With rev-vdW-DF2, we obtain for Mo2Sn3Se10 [C2/m] a volume of 24 Å³/atom.

With HSE06+D3, we obtain for AlInSe₃ [No. 36] (-1.5% biaxial strain in the (010) plane) a longest distance from Al to its first shell of neighbours of 2.417 Å and a strain normal to the (010) plane of 1.373 %.

Calculations on gold(III) chloride [No. 14] (+0.75% biaxial strain in the (001) plane) with revPBE0 yield a calculated smallest direct gap of 3.277 eV and a median energy of the optical transitions of 7.884 eV.

With PBEsol, we obtain for Ge₃Si₄C₃ [No. 160] a volume of 15 Å³/atom.

Calculations on ordered Hf₀.₅Zr₁.₅MoGe₂ [No. 38] with PBEsol yield a density of states within about 0.2 eV of the Fermi level of 0.324 states/eV per atom.

Calculations on ordered MgS₀.₂₅Se₀.₇₅ [No. 25] with r²SCAN+rVV10 yield a volume of 25 Å³/atom.

With r2SCAN, we obtain for GaPtMg [No. 187] a reflectance at 589 nm of 54.10 %, a refractive index at 589 nm of 3.314, an extinction coefficient at 589 nm of 3.204 and an extinction coefficient at 193 nm of 1.768.

With B3LYP, we obtain for ordered Ba₂GeN₂BrI₀.₅Cl₀.₅ [No. 1] a calculated band gap of 4.3 eV.

Calculations on LiC2Se2 [C2/m] with r²SCAN0 yield a volume of 21 Å³/atom.

With PBEsol, we obtain for YScN2 [C2] (+2% biaxial strain in the (010) plane) a volume of 13 Å³/atom.

With HSE06+D3, we obtain for Te₂PtS₆ [No. 12] (-0.75% uniaxial strain along [010]) a calculated band gap of 1.4 eV.

Calculations on TiSc₃O [No. 221] with HSE06 (remark: not the ground state) yield a bulk modulus of 94 GPa.